DFT results

[r2SCAN+U] CsCeCl4 (cesium cerium chloride) (space group Cmcm, no. 63): barycentre of the filled part of the Cl 3p band referenced to the valence band edge E_v = -2.76 eV
[r2SCAN meta-GGA] AgZn2AlSe4 (silver zinc aluminum selenide) (space group I-42m, no. 121): barycentre of the filled part of the Se 4p band referenced to the valence band edge E_v = -2.68 eV